DFT results

MoW₂ZrS₈ (space group Pmm2, #25) was studied in rSCAN, where its near-Fermi-level density of states (DOS, window half-width ≈ 0.4 eV) equals 0.248 states/eV per atom.